Calculated properties

We ran MACE-MPA-0+D3(BJ) (machine-learned potential) on ScSi2NbO8 (I-4m2, #119) and found that its ΔHf is -3.05 eV per atom.